Calculated properties

Crystal & Symmetry & Functional & Result & experimental value \\
\hline
CaBiF7 & C2/c & r2SCAN & F2 release energy 1.70 eV per molecule; weight fraction released as F2 in the first step 9.9 % & - \\
monoclinic MnSb2S4 & - & r²SCAN+rVV10 & calculated E_g 0.88 eV & MnSb2S4 (phase not stated): band gap 1.0 eV (600 to 750 K, thermal gap, electrical conductivity) \\
NaLiZnS2 & P3m1 & r²SCAN+rVV10 & volume 17.9 A^3/atom & - \\
GeS2 & Fdd2 & r2SCAN & formation energy per atom -0.40 eV atom⁻¹ & GeS2 (phase not stated): formation enthalpy -125.4 kJ/mol (298 K) \\